First-principles data

With r²SCAN, we obtain for Ba substituting for La in LaRhP in I41md (1 in 10) an energy of substitution of 1.60 eV.
Calculations on Hg on the Zn site in intermetallic Sr2PtZn in #38 (substituted fraction x = 1/6) with BLYP (remark: doubtful: it includes the strain energy of another functional's geometry) yield an energy of substitution of -0.33 eV.
With PET-OMAD-S (machine-learned potential), we obtain for Zr on the Sr site in strontium yttrium selenide (Sr4YSe5) in #87 (substituted fraction x = 1/16) an energy of substitution of 2.51 eV.
Calculations on Li substituting for Fe in FeB in Cmcm (1 in 12) with SevenNet-l3i5 (machine-learned potential) yield an energy of substitution of 0.50 eV.
With optB88-vdW, we obtain for Cd substituting for Zn (next to 4 S) in Mg2Zn2S3Se in R3m (1 in 8) (remark: doubtful: it includes the strain energy of another functional's geometry) an energy of substitution of 0.38 eV.
With r²SCAN+SOC, we obtain for I on the Se site in Cd4SSeTe2 in #38 (substituted fraction x = 1/4) (remark: doubtful: it includes the strain energy of another functional's geometry) an energy of substitution of 0.99 eV.
Calculations on As substituting for Sb in Ti2FePtSb2 in Fdd2 (1 in 8) with vdW-DF-C09 (remark: doubtful: it includes the strain energy of another functional's geometry) yield an energy of substitution of -0.20 eV.
With SevenNet-0 (machine-learned potential), we obtain for Co on the vanadium site in L12 Rh3V (substituted fraction x = 1/8) an energy of substitution of 1.67 eV.
With PBEsol, we obtain for Cu substituting for Zn in LiNbO3-type ZnTiO3 in R3c (1 in 8) an energy of substitution of 2.26 eV.
With MACE-MPA-0 (machine-learned potential), we obtain for Cr on the Fe site in intermetallic FePd5Au2 in #139 (substituted fraction x = 1/4) an energy of substitution of -0.08 eV.
With MACE-MPA-0+D3(BJ) (machine-learned potential), we obtain for Si on the Al site (site 1 of 2) in Al2Ga3BAs6 in #1 (substituted fraction x = 1/4) an energy of substitution of 0.77 eV.
Calculations on In on the Sb site in titanium niobium antimonide (TiNb2Sb) in #131 (substituted fraction x = 1/8) with PBEsol yield an energy of substitution of 1.29 eV.
With HSE06, we obtain for Ta on the Zr site (site 3 of 3) in NbZrCN in #156 (substituted fraction x = 1/12) an energy of substitution of 0.59 eV.
Calculations on Mn on the Cu site in intermetallic Ti3CuAl2 in #10 (substituted fraction x = 1/4) with LDA (remark: doubtful: it includes the strain energy of another functional's geometry) yield an energy of substitution of 0.19 eV.
Calculations on Zr on the Ti site in intermetallic Ti6Rh7Al16 in #225 (substituted fraction x = 1/6) with r²SCAN yield an energy of substitution of -0.48 eV.
With r²SCAN, we obtain for I on the Te site (next to 2 Hg and 2 Mg) in magnesium mercury telluride (MgHg2Te3) in #8 (substituted fraction x = 1/18) (remark: doubtful) an energy of substitution of 0.22 eV.
Calculations on Ir on the Pt site (4-fold site) in calcium platinum aluminum silicide (Ca2Pt3AlSi4) in #21 (substituted fraction x = 1/9) with PBEsol yield an energy of substitution of 0.53 eV.
With PET-OMat-S (machine-learned potential), we obtain for Fe substituting for Ir in IrGaAl4 in Fddd (1 in 4) an energy of substitution of 2.02 eV.
With r²SCAN+SOC, we obtain for Zr on the La site (3-fold site) in lanthanum platinum telluride (La7Pt2Te2) in #44 (substituted fraction x = 1/21) (remark: doubtful: it includes the strain energy of another functional's geometry) an energy of substitution of 1.62 eV.
Calculations on Y substituting for Ti in Ti2Ag in I4/mmm (1 in 18) with HSE06 yield an energy of substitution of 0.79 eV.
With vdW-DF2, we obtain for Se on the S site (next to 3 Re) in SnRe3S4Te4 in #160 (substituted fraction x = 1/16) (remark: doubtful: it includes the strain energy of another functional's geometry) an energy of substitution of 0.55 eV.
Calculations on Au on the Hg site (site 3 of 3) in cadmium mercury zinc telluride (Cd2Hg3Zn2Te7) in #1 (substituted fraction x = 1/6) with r²SCAN+D4 (remark: doubtful: it includes the strain energy of another functional's geometry) yield an energy of substitution of 0.83 eV.
Calculations on S on the O site in strontium gallium tantalate in #225 (substituted fraction x = 1/18) with r²SCAN (remark: doubtful: the cell's symmetry or starting geometry may have kept it from a lower structure) yield an energy of substitution of 4.31 eV.
Calculations on As on the Ge site (site 2 of 3) in Sn3Si4Ge7 in #146 (substituted fraction x = 1/14) with r²SCAN+SOC (remark: doubtful: the k-mesh, or the interpolation on it, may be too coarse) yield an energy of substitution of 0.52 eV.
Calculations on Ga on the Sn site (site 1 of 3) in intermetallic PdSn5 in #69 (substituted fraction x = 1/20) with LDA yield an energy of substitution of 0.06 eV.
Calculations on Na substituting for In in Ti2InN in P63/mmc (1 in 8) with HSE06 yield an energy of substitution of 1.67 eV.
Calculations on Al on the Co site in intermetallic MnFe2Co2Ni7 in #123 (substituted fraction x = 1/8) with PET-OMat-S (machine-learned potential) yield an energy of substitution of -1.04 eV.
With PBEsol, we obtain for Ni on the Zn site in zinc-blende ZnS in #216 (substituted fraction x = 1/16) an energy of substitution of 1.91 eV.
With SevenNet-l3i5 (machine-learned potential), we obtain for Zn on the Ge site (9-fold site) in strontium gold germanide (Sr2Au2Ge3) in #11 (substituted fraction x = 1/12) an energy of substitution of -0.01 eV.
With r²SCAN+rVV10, we obtain for Sb on the Ru site in hexagonal perovskite Ru2Ba3NaO9 (substituted fraction x = 1/4) (remark: not the ground state; doubtful: it includes the strain energy of another functional's geometry) an energy of substitution of -1.23 eV.
Calculations on La on the Sc site in intermetallic ScRuNiZn in #216 (substituted fraction x = 1/8) with PBEsol yield an energy of substitution of 1.36 eV.
Calculations on Hg on the Zn site in ZnK2Ge2O6 in #20 (substituted fraction x = 1/4) with r²SCAN yield an energy of substitution of 3.09 eV.